According to HSE, polar orthorhombic (Pca21) ZrO2 with Si on 3.12% of the cation sites and Ti on 3.12% of the cation sites (stress-free, one quasi-random Zr30SiTiO64 cell, single domain, axis 1 the long one and 3 along the polarization as counted from fluorite) (remark: not checked against measurements; the polar phase is strongly distorted) has a C11 of 259 GPa, a C22 of 409 GPa, a C33 of 408 GPa, a C23 of 144 GPa, a C13 of 89 GPa and a C12 of 111 GPa. According to DFT-LDA, polar Pca2₁ HfO2 with cation-site fractions of 3.12% Y and 3.12% P (fully relaxed, one Hf30YPO64 special quasirandom structure (SQS), single-domain, x_1 along the long axis and x_3 along P, with P referenced to fluorite) (remark: not checked against measurements) has a C11 of 383 GPa, a C22 of 381 GPa, a C33 of 374 GPa, a C23 of 140 GPa, a C13 of 129 GPa and a C12 of 154 GPa.